Calculated properties

Crystal  Symmetry  Functional  Energy of exfoliation [meV Å⁻²]  Layer exfoliation energy (ΔE_exf) [meV atom⁻¹]  Single-layer ionization energy (IE) [eV]  Single-layer electron affinity [eV]
AuAlS2  C2/c  r²SCAN+rVV10  12.8  63  6.49  3.17